{"formula": "bare molybdenum(110) versus amorphous SiO₂, OH coverage 4.1 nm⁻²", "case": "initial uptake of Mo(CO)6 after the inhibitor HCOOH (100 Pa; a full layer wherever it stays), precursor at 10 Pa", "xc": "transition-state theory on optB88-vdW//r2SCAN+rVV10 (no better than guessing on published processes)", "remark": "r2SCAN+rVV10 missed its lab check on sticking probabilities; first steps on ideal surfaces, not a film's selectivity; one patch of a glass that a learned potential made; the slab has a lower form; this approach missed its lab check on selectivity; uptake on SiO2 is rough", "log10 of the Mo(110)/SiO₂ uptake rate ratio at 150 °C": -7.9, "log10 of the Mo(110)/SiO₂ uptake rate ratio at 250 °C": -7.2}